First-principles data

a single Ir adatom at a B step (with a triangular microfacet) of Zr(0001) was studied in PBEsol, where its shortest distance to an Zr atom at the bottom of the step equals 2.50 Å and its absolute value of the Hirshfeld magnetic moment at the step's foot equals 0.00 μB.